Relaxed structures from a DFT study of C2H6 adsorbed on Al/Ru-terminated RuAl(110)

They can include metastable forms and reference structures, such as a clean host or a free molecule. Learned potentials proposed many of the starting structures, and made any amorphous part.

A slab (Al32C2H6Ru32), relaxed in rev-vdW-DF2 with the first 32 atoms held:
72
Lattice="10.3674 0 0 -3.4558 9.7744 0 0 0 25" pbc="T T F"
Ru 0.864 1.222 6
Al 3.456 1.222 6
Ru 6.048 1.222 6
Al 8.639 1.222 6
Al 0 3.665 6
Ru 2.592 3.665 6
Al 5.184 3.665 6
Ru 7.776 3.665 6
Ru -0.864 6.109 6
Al 1.728 6.109 6
Ru 4.32 6.109 6
Al 6.912 6.109 6
Al -1.728 8.553 6
Ru 0.864 8.553 6
Al 3.456 8.553 6
Ru 6.048 8.553 6
Al 0 0 8.116
Ru 2.592 0 8.116
Al 5.184 0 8.116
Ru 7.776 0 8.116
Ru -0.864 2.444 8.116
Al 1.728 2.444 8.116
Ru 4.32 2.444 8.116
Al 6.912 2.444 8.116
Al -1.728 4.887 8.116
Ru 0.864 4.887 8.116
Al 3.456 4.887 8.116
Ru 6.048 4.887 8.116
Ru -2.592 7.331 8.116
Al 0 7.331 8.116
Ru 2.592 7.331 8.116
Al 5.184 7.331 8.116
Ru 0.861 1.221 10.206
Al 3.456 1.222 10.213
Ru 6.049 1.22 10.211
Al 8.642 1.226 10.225
Al 0 3.665 10.228
Ru 2.591 3.669 10.206
Al 5.184 3.665 10.211
Ru 7.776 3.662 10.206
Ru -0.861 6.11 10.206
Al 1.726 6.105 10.224
Ru 4.318 6.111 10.211
Al 6.911 6.109 10.213
Al -1.728 8.553 10.21
Ru 0.866 8.552 10.21
Al 3.456 8.553 10.21
Ru 6.045 8.554 10.21
Al 5.176 0.004 12.338
Al 10.362 0.006 12.332
Ru -0.866 2.449 12.333
Al 1.741 2.434 12.307
Ru 4.327 2.447 12.304
Al 6.917 2.442 12.335
Ru 0.865 4.882 12.333
Al 3.45 4.889 12.335
Ru 6.04 4.884 12.304
Al 8.626 4.897 12.306
Ru -2.59 7.34 12.303
Al 0.005 7.325 12.331
Ru 2.601 7.343 12.305
Al 5.192 7.327 12.338
Ru -0.866 9.766 12.303
Ru 4.31 9.763 12.305
H -0.856 2.712 14.534
H 0.848 4.621 14.535
H 0.617 2.241 15.435
C -0.23 2.941 15.438
C 0.221 4.392 15.439
H -0.626 5.091 15.437
H -0.868 2.709 16.303
H 0.86 4.622 16.305

A slab (Al32C2H6Ru32), relaxed in rev-vdW-DF2 with the first 32 atoms held:
72
Lattice="10.3674 0 0 -3.4558 9.7744 0 0 0 25" pbc="T T F"
Ru 0.864 1.222 6
Al 3.456 1.222 6
Ru 6.048 1.222 6
Al 8.639 1.222 6
Al 0 3.665 6
Ru 2.592 3.665 6
Al 5.184 3.665 6
Ru 7.776 3.665 6
Ru -0.864 6.109 6
Al 1.728 6.109 6
Ru 4.32 6.109 6
Al 6.912 6.109 6
Al -1.728 8.553 6
Ru 0.864 8.553 6
Al 3.456 8.553 6
Ru 6.048 8.553 6
Al 0 0 8.116
Ru 2.592 0 8.116
Al 5.184 0 8.116
Ru 7.776 0 8.116
Ru -0.864 2.444 8.116
Al 1.728 2.444 8.116
Ru 4.32 2.444 8.116
Al 6.912 2.444 8.116
Al -1.728 4.887 8.116
Ru 0.864 4.887 8.116
Al 3.456 4.887 8.116
Ru 6.048 4.887 8.116
Ru -2.592 7.331 8.116
Al 0 7.331 8.116
Ru 2.592 7.331 8.116
Al 5.184 7.331 8.116
Ru 0.861 1.223 10.211
Al 3.455 1.221 10.211
Ru 6.049 1.222 10.211
Al 8.639 1.221 10.21
Al 0.003 3.67 10.224
Ru 2.589 3.664 10.206
Al 5.184 3.667 10.213
Ru 7.778 3.663 10.21
Ru -0.865 6.107 10.207
Al 1.727 6.108 10.228
Ru 4.318 6.113 10.206
Al 6.911 6.108 10.211
Al -1.727 8.554 10.213
Ru 0.868 8.553 10.207
Al 3.453 8.55 10.224
Ru 6.047 8.555 10.21
Ru 2.592 0.008 12.305
Ru 7.783 0.013 12.306
Al 1.725 2.449 12.335
Ru 4.319 2.437 12.303
Al 6.905 2.45 12.338
Ru 9.496 2.432 12.304
Al -1.721 4.885 12.332
Ru 0.869 4.888 12.334
Al 3.469 4.879 12.306
Ru 6.055 4.892 12.303
Al -0.014 7.34 12.308
Ru 2.586 7.332 12.333
Al 5.176 7.334 12.331
Ru 7.767 7.327 12.302
Al -3.45 9.769 12.338
Al 1.73 9.77 12.335
H 2.354 7.239 14.524
H 1.122 4.996 14.551
H 3.304 6.007 15.412
C 2.362 6.573 15.429
C 1.143 5.665 15.452
H 0.203 6.233 15.46
H 1.15 4.992 16.322
H 2.383 7.255 16.292

A slab (Al32C2H6Ru32), relaxed in rev-vdW-DF2 with the first 32 atoms held:
72
Lattice="10.3674 0 0 -3.4558 9.7744 0 0 0 25" pbc="T T F"
Ru 0.864 1.222 6
Al 3.456 1.222 6
Ru 6.048 1.222 6
Al 8.639 1.222 6
Al 0 3.665 6
Ru 2.592 3.665 6
Al 5.184 3.665 6
Ru 7.776 3.665 6
Ru -0.864 6.109 6
Al 1.728 6.109 6
Ru 4.32 6.109 6
Al 6.912 6.109 6
Al -1.728 8.553 6
Ru 0.864 8.553 6
Al 3.456 8.553 6
Ru 6.048 8.553 6
Al 0 0 8.116
Ru 2.592 0 8.116
Al 5.184 0 8.116
Ru 7.776 0 8.116
Ru -0.864 2.444 8.116
Al 1.728 2.444 8.116
Ru 4.32 2.444 8.116
Al 6.912 2.444 8.116
Al -1.728 4.887 8.116
Ru 0.864 4.887 8.116
Al 3.456 4.887 8.116
Ru 6.048 4.887 8.116
Ru -2.592 7.331 8.116
Al 0 7.331 8.116
Ru 2.592 7.331 8.116
Al 5.184 7.331 8.116
Ru 0.871 1.215 10.209
Al 3.465 1.235 10.227
Ru 6.053 1.218 10.208
Al 8.645 1.23 10.213
Al -0.004 3.657 10.213
Ru 2.588 3.668 10.211
Al 5.174 3.652 10.225
Ru 7.769 3.673 10.207
Ru -0.857 6.104 10.21
Al 1.735 6.115 10.213
Ru 4.329 6.105 10.209
Al 6.919 6.119 10.21
Al -1.734 8.543 10.21
Al 3.45 8.545 10.213
Ru 0.855 8.556 10.207
Ru 6.042 8.557 10.209
Al 5.181 -0.001 12.321
Ru 7.775 0.001 12.296
Al 10.362 0.001 12.336
Ru -0.864 2.444 12.313
Al 1.728 2.441 12.331
Al 6.912 2.447 12.319
Al -1.723 4.886 12.337
Ru 0.864 4.887 12.296
Al 3.458 4.889 12.329
Ru 6.058 4.903 12.29
Ru -2.591 7.331 12.313
Al 0.004 7.327 12.337
Ru 2.592 7.332 12.313
Al 5.182 7.336 12.336
Ru -0.875 9.758 12.292
Ru 4.316 2.445 12.361
H 4.258 2.134 14.399
H 5.123 3.427 15.327
H 6.45 1.26 15.384
C 4.626 2.453 15.421
H 5.038 0.402 16.033
C 5.54 1.38 15.993
H 3.705 2.584 16.008
H 5.855 1.64 17.014

A slab (Al32C2H6Ru32), relaxed in rev-vdW-DF2 with the first 32 atoms held:
72
Lattice="10.3674 0 0 -3.4558 9.7744 0 0 0 25" pbc="T T F"
Ru 0.864 1.222 6
Al 3.456 1.222 6
Ru 6.048 1.222 6
Al 8.639 1.222 6
Al 0 3.665 6
Ru 2.592 3.665 6
Al 5.184 3.665 6
Ru 7.776 3.665 6
Ru -0.864 6.109 6
Al 1.728 6.109 6
Ru 4.32 6.109 6
Al 6.912 6.109 6
Al -1.728 8.553 6
Ru 0.864 8.553 6
Al 3.456 8.553 6
Ru 6.048 8.553 6
Al 0 0 8.116
Ru 2.592 0 8.116
Al 5.184 0 8.116
Ru 7.776 0 8.116
Ru -0.864 2.444 8.116
Al 1.728 2.444 8.116
Ru 4.32 2.444 8.116
Al 6.912 2.444 8.116
Al -1.728 4.887 8.116
Ru 0.864 4.887 8.116
Al 3.456 4.887 8.116
Ru 6.048 4.887 8.116
Ru -2.592 7.331 8.116
Al 0 7.331 8.116
Ru 2.592 7.331 8.116
Al 5.184 7.331 8.116
Ru 0.871 1.215 10.209
Al 3.465 1.235 10.227
Ru 6.052 1.218 10.209
Al 8.644 1.23 10.213
Al -0.004 3.657 10.213
Ru 2.588 3.668 10.211
Al 5.174 3.652 10.226
Ru 7.769 3.673 10.207
Ru -0.857 6.104 10.21
Al 1.735 6.116 10.213
Ru 4.329 6.105 10.209
Al 6.918 6.119 10.21
Al -1.735 8.543 10.21
Al 3.45 8.545 10.213
Ru 0.855 8.556 10.207
Ru 6.042 8.557 10.21
Ru 7.774 0 12.296
Al 10.361 0.001 12.336
Ru -0.865 2.444 12.314
Al 1.727 2.441 12.33
Al 6.911 2.447 12.321
Al -1.723 4.886 12.337
Ru 0.864 4.887 12.296
Al 3.458 4.889 12.329
Ru 6.058 4.902 12.29
Ru -2.591 7.331 12.313
Al 0.004 7.327 12.337
Ru 2.592 7.332 12.313
Al 5.182 7.336 12.336
Ru -0.876 9.758 12.292
Al 1.725 9.773 12.321
Ru 4.316 2.444 12.361
H 4.224 2.146 14.398
H 6.347 1.153 15.419
C 4.586 2.437 15.431
H 5.135 3.384 15.355
H 4.877 0.362 16.027
C 5.431 1.312 16.01
H 3.661 2.611 16
H 5.736 1.545 17.041

A slab (Al32C2H6Ru32), relaxed in rev-vdW-DF2 with the first 32 atoms held:
72
Lattice="10.3674 0 0 -3.4558 9.7744 0 0 0 25" pbc="T T F"
Ru 0.864 1.222 6
Al 3.456 1.222 6
Ru 6.048 1.222 6
Al 8.639 1.222 6
Al 0 3.665 6
Ru 2.592 3.665 6
Al 5.184 3.665 6
Ru 7.776 3.665 6
Ru -0.864 6.109 6
Al 1.728 6.109 6
Ru 4.32 6.109 6
Al 6.912 6.109 6
Al -1.728 8.553 6
Ru 0.864 8.553 6
Al 3.456 8.553 6
Ru 6.048 8.553 6
Al 0 0 8.116
Ru 2.592 0 8.116
Al 5.184 0 8.116
Ru 7.776 0 8.116
Ru -0.864 2.444 8.116
Al 1.728 2.444 8.116
Ru 4.32 2.444 8.116
Al 6.912 2.444 8.116
Al -1.728 4.887 8.116
Ru 0.864 4.887 8.116
Al 3.456 4.887 8.116
Ru 6.048 4.887 8.116
Ru -2.592 7.331 8.116
Al 0 7.331 8.116
Ru 2.592 7.331 8.116
Al 5.184 7.331 8.116
Ru 0.866 1.22 10.21
Al 3.458 1.226 10.224
Ru 6.044 1.221 10.206
Al 8.639 1.222 10.213
Al 0 3.665 10.21
Ru 2.592 3.662 10.207
Al 5.183 3.665 10.228
Ru 7.775 3.669 10.206
Ru -0.866 6.111 10.21
Al 1.728 6.109 10.213
Ru 4.323 6.11 10.207
Al 6.909 6.106 10.225
Al -1.728 8.553 10.21
Ru 0.862 8.553 10.211
Al 3.456 8.553 10.211
Ru 6.05 8.552 10.211
Al 5.18 0.005 12.335
Al 10.36 0.006 12.338
Ru -0.857 2.448 12.303
Al 1.735 2.441 12.332
Ru 4.325 2.444 12.333
Al 6.925 2.434 12.307
Ru 0.856 4.883 12.303
Al 3.442 4.897 12.307
Ru 6.041 4.887 12.333
Al 8.632 4.891 12.332
Ru -2.584 7.344 12.305
Al 0.006 7.325 12.338
Ru 2.592 7.339 12.304
Al 5.187 7.326 12.335
Ru -0.872 9.762 12.305
Ru 4.319 9.767 12.304
H 4.569 2.542 14.534
H 5.799 4.786 14.536
C 4.575 3.208 15.438
H 6.734 3.553 15.437
H 3.633 3.773 15.436
C 5.792 4.118 15.439
H 4.57 2.529 16.304
H 5.796 4.796 16.306
